formula & system & method & B–O distance (4th nearest O among the neighbors of B and of its original site) [Å] & k_stretch(B–O) for the 4th closest O to B among those adjacent to it or to its initial site [eV/Å²] & B–O distance (5th nearest O among the neighbors of B and of its original site) [Å] & k_stretch(B–O) for the 5th closest O to B among those adjacent to it or to its initial site [eV/Å²] & B–O distance (6th nearest O among the neighbors of B and of its original site) [Å] & k_stretch(B–O) for the 6th closest O to B among those adjacent to it or to its initial site [eV/Å²] \\
\hline
c-In2O3 & boron-on-indium substitution, In position with site symmetry C2, charge state q = +2, B off-centre in the optimised geometry & DFT-PBEsol & 1.55 & 3.7 & 2.49 & 1.5 & 3.22 & -0.5 \\